DFT results

HfZr2Pt4Ge4 (Immm, no. 71), external pressure of 2 GPa by r2SCAN → cell volume per atom 17.0 A^3/atom
Cs2BaF4 (I4/mmm, no. 139) by r2SCAN → cell volume per atom 27.1 A^3/atom
Fe2Ru9Cu (P4/mmm, no. 123), +0.75% (001) biaxial strain by MACE-MPA-0 (machine-learned potential) → cell volume per atom 13.4 A^3/atom
Pb3Si4C3 (R3m, no. 160) by PBEsol → cell volume per atom 19.2 A^3/atom